compound & symmetry & case & method & remark & result & observed \\
\hline
Cs2SnCl6 & I4/mmm & - & GGA-PBEsol & - & cell parameter a 7.303 Å; cell parameter along the c axis 10.32 Å; ρ 3.602 g/cm³; average nearest-neighbour interatomic distance 2.716 Å; mean bond length at the Sn site for 6-fold coordination 2.449 Å & - \\
Al$_{6}$CuNi$_{5}$ & No. 65 & (010) face, t$_{film}$ = 18.3 Å & r²SCAN+rVV10 & - & E$_{vac}$ − E$_{F}$ 4.86 eV & - \\
NbTaO$_{5}$ & No. 31 & (100) face, t$_{film}$ = 3.9 Å & GGA-PBE & - & average nearest-neighbour interatomic distance 1.856 Å; slab thickness d between the centres of the outermost atoms 2.234 Å; minimum nearest-neighbour distance 1.827 Å & - \\
GeSb$_{2}$Te$_{4}$ & No. 160 & - & SevenNet-l3i5 (machine-learned potential) & doubtful: it includes the strain energy of another functional's geometry & formation energy per atom -0.12 eV atom⁻¹ & GeSb2Te4 (phase not stated): formation enthalpy -92 kJ/mol \\